Simulation summary

- ABC-type thermal ALD of Mo on Mo(110) (A = Mo(CO)6, B = NH3, C = H2), doses: 10 Pa for 2 s then 100 Pa for 10 s then 100 Pa for 10 s, with 5 s purges: a mean-field microkinetic model on RPBE//rev-vdW-DF2 (worse than guessing on published processes) (remark: this model missed its lab check; the model has no sink for the precursor's carbon, so any that stays limits growth; saturation is unsure, as dense layers rebuild the surface; unlimited, CVD-like growth from an endless supply of gas, with solid C favoured) net Mo growth per cycle (100 °C) 280 atoms/nm², net Mo growth per cycle (200 °C) 23000 atoms/nm², net Mo growth per cycle (300 °C) 1200 atoms/nm²